Simulation summary

r²SCAN gives a Va_O-F_O pair in α-stannous oxide (in the q = +1 charge state) (remark: such values missed their lab check, which had only other elements) an initial-state Sn 3d BE shift vs. the perfect crystal (avg. of 2 atoms, 1.8 Å from defect center) of 0.34 eV, an initial-state Sn 3d core-level binding energy shift relative to the pristine crystal, averaged over 2 atoms at 3.3 Å from the defect center (lower value of 2 inequivalent site types at that distance) of 0.29 eV and an average initial-state Sn 3d core-level shift (CLS, binding-energy scale) from pristine bulk for 2 atoms in the shell 3.3 Å from the defect center, higher in value of the shell's 2 environments of 0.38 eV.